Sr2CoVO6 in Fm-3m by PET-MAD-S 1.6 (machine-learned potential) → K0 185 GPa
ordered AlP0.4As0.4Sb0.2 in No. 5 by hybrid DFT (HSE06) → calculated electronic band gap 1.94 eV
Cd-In-Al compound Cd3In2Al in No. 65 by BEEF-vdW → calculated electronic band gap 0.00 eV
Mg4Sb2N in I4/mmm by DFT (PBEsol) → heat of formation -0.53 eV per atom